DFT results

According to r2SCANh, HoGa<sub>31</sub>O<sub>48</sub> [P1, no. 1] (remark: 4f levels left out) has a calculated band-gap energy of 4.20 eV. According to r²SCAN, Cs<sub>3</sub>Mg<sub>2</sub>F<sub>7</sub> [I4/mmm, no. 139] has a density ρ of 4.76 g/cc, an energy relative to competing phases of 27 meV per atom and an energy of cohesion of 4.36 eV/atom. According to the study of adsorption in HSE06+D4 (starting from r2SCAN's structures), a (151)-oriented Ca<sub>2</sub>Pt<sub>8</sub>P surface [Amm2, no. 38] (remark: on one of two sides that nearly tie) has an OH adsorption energy (HSE06+D4) of -0.51 eV. At the r²SCAN level, Zr35Ti36MnAl36 [R-3m] shows a formation energy per atom of -0.36 eV/atom. At the r2SCAN+rVV10 level, the (100) surface of wolframite InTaO4 [P2/c] shows an ionisation potential from a semi-local functional of 6.10 eV and an electron affinity E<sub>ea</sub> calculated with a semilocal XC functional of 1.81 eV. At the r²SCAN level, interstitial S in Ti3RhN [Cmcm] shows a volume occupied by a single inserted S atom of 16.9 Å³ and a change in total magnetization of the cell upon insertion of one S atom of 0.00 Bohr magnetons. At the r2SCAN+rVV10 level, Na<sub>6</sub>ZnO<sub>4</sub> [P6<sub>3</sub>mc, no. 186] shows a rigidity modulus of 31 GPa and a Young's modulus of 80 GPa. According to HSE06, as a correction to r2SCAN+rVV10, a (102)-oriented CuHg<sub>2</sub>AlSe<sub>4</sub> surface [I-4, no. 82] has a HSE06 depth of the valence band maximum below the vacuum level of 5.78 eV and an electron affinity χ calculated with HSE06 of 4.91 eV.